{"formula": "OH-terminated m-HfO2(001) (7.6 bridging OH nm⁻²)", "case": "O atom (bonded to C) of intact adsorbed CO, coverage 0.95 per nm²", "xc": "PBEsol ΔSCF on r²SCAN+rVV10 geometries", "remark": "its lab check passed, but had no case like this; less sure, as electrons probably drifted into a level that the hole pulls down", "core-level O 1s binding energy (from the vacuum level of the adsorbate-free surface, calibrated to one measured line) [eV]": 540.30, "core-level O 1s binding-energy shift (relative to the substrate's own line) [eV]": 4.90}